At the r2SCAN+rVV10 level, alpha-NiS shows a DOS within ~0.2 eV of EF of 0.635 states/eV per atom and a mean Fermi speed of 3.344 10⁵ m/s.